β-Si3N4(0001) slab terminated by 6.0 NH2 and 6.0 NH per square nanometer of surface, Cl atom (in BCl2; bonded to B; one of 2 alike) of the adsorbed product of the step N-H* + BCl3 → N-BCl2* + HCl, coverage 0.67 per nm² / PBEsol ΔSCF on r2SCAN+rVV10 geometries (remark: not checked against measurements; the product may have lower forms) / Cl 2p3/2 BE shift (reference: Cl attached to B in BCl3 vapor): -2.73 eV
bare CoSi2(111), ending in a Si-Co-Si trilayer, Cl atom (in Cl2Si; bonded to Si; one of 2 alike) of reacted SiHCl3 (split into Cl2Si (on Co and Si), H (on Si) and Cl (on Co and Si)), coverage 0.91 per nm² / r2SCAN ΔSCF on r2SCAN+rVV10 geometries (remark: not checked against measurements; other products may be lower) / Cl 2p3/2 core-electron binding energy shift (ΔCEBE) relative to Cl bound to Si in an isolated SiHCl3 molecule once the adsorbate-free substrate's work function is added: -2.16 eV / initial-state contribution to the Cl 2p3/2 core-level shift relative to Cl bonded to Si in gas-phase SiHCl3, with the work function of the adsorbate-free surface added: 0.21 eV / screening term in ΔE_B(Cl 2p3/2) relative to Si-bound Cl in SiHCl3(g), with the adsorbate-free work function φ added to the Fermi-referenced E_B: -2.37 eV
Ru(0001), with a quarter layer of O in hcp hollows (2×2), Cl atom (in ClMoO2; bonded to Mo) of reacted MoO2Cl2 (split into ClMoO2 (on O and Ru) and Cl (on Ru)), coverage 0.99 per nm² / RPBE ΔSCF on r2SCAN+rVV10 geometries (remark: not checked against measurements; other products may be lower) / Cl 2p3/2 core-electron binding energy shift (ΔCEBE) relative to Cl bound to Mo in an isolated MoO2Cl2 molecule once the adsorbate-free substrate's work function is added: -3.01 eV
clean NiSi(010) (Pnma setting, b the shortest axis), Cl atom (bonded to Mo, and to 2 Ni of the surface) of intact adsorbed MoCl5, coverage 0.89 per nm² / r2SCAN ΔSCF on r2SCAN+rVV10 geometries (remark: not checked against measurements; the thin slab distorts; the surface is metastable, as it has a lower form; partly dissociated, with a bond stretched by over 18%; at best metastable, as a reacted form is lower) / Cl 2p3/2 core-electron binding energy shift (ΔCEBE) relative to Cl bound to H in an isolated HCl molecule once the adsorbate-free substrate's work function is added: -4.51 eV / initial-state contribution to the Cl 2p3/2 core-level shift relative to Cl bonded to H in gas-phase HCl, with the work function of the adsorbate-free surface added: -0.09 eV / screening term in ΔE_B(Cl 2p3/2) relative to H-bound Cl in HCl(g), with the adsorbate-free work function φ added to the Fermi-referenced E_B: -4.42 eV